## LaPt2Zn2 in P4/mmm
r²SCAN results
shortest Pt–Zn distance: 2.56 Å
shortest La–Pt distance: 3.23 Å

## LiPa3Rb4Te8 in R-3m
r²SCAN+rVV10 results
shortest Pa–Te distance: 3.11 Å
shortest Li–Te distance: 3.13 Å
shortest Rb–Te distance: 3.59 Å

## Pt6RhZn in P4/mmm
r²SCAN results
closest Pt–Pt contact distance: 2.76 Å
shortest Pt–Zn distance: 2.76 Å
shortest Rh–Pt distance: 2.76 Å

## Ag2F6Pb in P-1
r²SCAN+rVV10 results
shortest Ag–F distance: 2.05 Å
shortest Pb–F distance: 2.39 Å

## Ag5Co3F12 in P-62m
r²SCAN+U results
shortest Co–F distance: 1.96 Å
shortest Ag–F distance: 2.46 Å

## Ba2CaO6U in P21/c
r²SCAN results
shortest U–O distance: 2.08 Å
shortest Ca–O distance: 2.33 Å
shortest Ba–O distance: 2.69 Å

## Br8K2PbPu in P2/m
r²SCAN+rVV10 results
shortest Pu–Br distance: 2.73 Å
shortest Pb–Br distance: 2.90 Å
shortest K–Br distance: 3.11 Å

## Ni7Ti6 in R-3m
r²SCAN results
closest Ni–Ni contact distance: 2.36 Å
shortest Ti–Ni distance: 2.57 Å